Simulation summary

Task: estimate the HSE06 hybrid DFT result for interstitial O near the interface of SiO₂ on the polar faces of GaN (5.1 Å into the GaN from interface 2, the N face, (000-1), of GaN against SiO2, bonded to 4 Ga at charge +2, bonded to 3 Ga at charge -2, Fermi level at the VBM of GaN, against O2 molecules) (remark: one site in one model; not checked against measurements).
Answer: E_f (q = 0) 1.72 eV, E_f (q = -1) 5.22 eV and E_f (q = -2) 7.43 eV

Q: What does optB88-vdW//rev-vdW-DF2 give for carbon adatom on the aluminum-terminated NiAl(100) surface (remark: the same calculation in rev-vdW-DF2 missed its lab check)?
A: The formation energy w.r.t. CH₄(g) + H₂(g) is 0.96 eV.

Task: estimate the rev-vdW-DF2 result for CH₂OH* on CH₂CHCH₂-precovered Ir(111), 2.9 CH₂CHCH₂ nm⁻² (periodic surface cell of 1.03 square nanometres) (remark: this method missed its lab check on clean surfaces).
Answer: ΔE_form with CH₄, H₂O and H₂ gases as the energy reference 1.08 eV and E_ads − E_ads(clean surface), positive if weaker 0.33 eV

Q: What does r2SCAN meta-GGA give for Zn_Si point defect close to the interface of amorphous SiO₂ on amorphous InGaZnO₄ (0.5 Å into the amorphous SiO2 from interface 2, at a site bonded to 4 O, Fermi level at the VBM of amorphous InGaZnO4, against hcp Zn and Si) (remark: one site in one model; includes a wider rearrangement of the stack; not converged with the cell's size; not checked against measurements)?
A: The E_f (q = -1) is 7.77 eV and the E_f (q = -2) is 8.37 eV.